DFT results

[HSE] A-type La2O3, Zn(La), charge -2, spin 1/2, about Cs symmetry, nucleus: Zn with 3 O at 2.13 to 2.14 Å, part of the defect and with the most spin (remark: this charge is never the stable one; the isotropic part lacks core polarization): principal ⁶⁷Zn hyperfine value (smallest in size) = 837 MHz, principal ⁶⁷Zn hyperfine value (middle in size) = 837 MHz, principal ⁶⁷Zn hyperfine value (largest in size) = 864 MHz
[HSE] diamond cubic Si (Fd-3m), Te on Si's site next to Zn on Si's site, charge +1, spin 1/2, about Cs symmetry, nucleus: Zn with 3 Si at 2.32 to 2.39 Å and 1 Te at 2.69 Å, part of the defect, 2.39 Å from the atom with the most spin (remark: probably depends on the cell's size; the isotropic part lacks core polarization): principal ⁶⁷Zn hyperfine value (smallest in size) = -1.25 MHz, principal ⁶⁷Zn hyperfine value (middle in size) = -30.3 MHz, principal ⁶⁷Zn hyperfine value (largest in size) = -32.8 MHz